Simulation summary

| formula | space group | method | calculated energy gap [eV] |
|---|---|---|---|
| KInP$_2$ | P2$_1$ | G0W0 with spin-orbit coupling | 2.01 |